Calculated properties

## 1L-MoS<sub>2</sub>/Bi(01-12)
r²SCAN+rVV10 results
spacing: 3.292 Å
change of vacuum level on adding the sheet: 0.444 eV

## Co4Ni4Rh (space group I4/mmm)
r²SCAN+SOC results
magnetic anisotropy constant: 0.048 MJ/m³
magnetic anisotropy energy: 0.0038 meV per magnetic atom

## AuIrMg<sub>5</sub> (space group P4/mmm)
DFT-r2SCAN results
field gradient Vzz (Ir): -2.22 ×10²¹ V/m²
field gradient's asymmetry (Ir): 0.00
quadrupole coupling size (Ir): 43.9 MHz
highest NQR line (Ir): 21.9 MHz
field gradient Vzz (Au): 20.3 ×10²¹ V/m²
field gradient's asymmetry (Au): 0.00

## AlFe<sub>3</sub>C (space group R-3m)
r²SCAN+SOC results
magnetic anisotropy constant: 0.74 MJ/m³
magnetic anisotropy energy: 0.086 meV per magnetic atom

## AuLi<sub>3</sub>S<sub>2</sub> (space group Ibam)
DFT-r2SCAN results
field gradient Vzz (Au): -50.1 ×10²¹ V/m²
field gradient's asymmetry (Au): 0.38
quadrupole coupling size (Au): 662 MHz
highest NQR line (Au): 339 MHz

## Sn<sub>2</sub>GaIn<sub>9</sub> (space group Pmmm)
DFT-r2SCAN results
energy above hull: 73 meV/atom

## Pt<sub>6</sub>PdCo<sub>5</sub> (space group Cmmm)
r²SCAN+SOC results
magnetic anisotropy constant: 5.81 MJ/m³
magnetic anisotropy energy: 1.2 meV per magnetic atom
magnetic anisotropy field: 16 T
magnetic hardness parameter: 2.94
bound on the energy product: 169 kJ/m³

## D03 Co<sub>3</sub>Fe
DFT-r2SCAN results
permittivity at 633 nm (ε1): -2.2

## Ir2Zn3Al8 (space group Cmmm), 193Ir Mössbauer spectrum
DFT-r2SCAN results
quadrupole splitting (Ir): -1.75 mm/s
field gradient Vzz (Ir): -10.4 ×10²¹ V/m²
field gradient's asymmetry (Ir): 0.76

## Al<sub>2</sub>GaPtSr (space group I4mm)
DFT-r2SCAN results
field gradient Vzz (Pt): -5.44 ×10²¹ V/m²
field gradient's asymmetry (Pt): 0.00

## Ti3MnIr2 (space group P4/mmm), 193Ir Mössbauer spectrum
DFT-r2SCAN results
quadrupole splitting (Ir): -1.07 mm/s
field gradient Vzz (Ir): -6.96 ×10²¹ V/m²
field gradient's asymmetry (Ir): 0.00

## Sn<sub>4</sub>IrNi<sub>3</sub>Sr<sub>2</sub> (space group P-4m2), Mössbauer signal from 193Ir nuclei
DFT-r2SCAN results
quadrupole splitting (Ir): -0.40 mm/s
field gradient Vzz (Ir): -2.59 ×10²¹ V/m²
field gradient's asymmetry (Ir): 0.00